DFT results

rock salt ScN, (001)-oriented surface, 9.0-Å-thick slab; optB88-vdW; VBM depth below vacuum 3.5 eV
spinel ZnGa₂O₄, neutral O vacancy (VO), 28-atom host supercell, chemical potentials taken from the elemental phases; LDA (remark: doubtful: it includes the strain energy of another functional's geometry); energy of formation 5.8 eV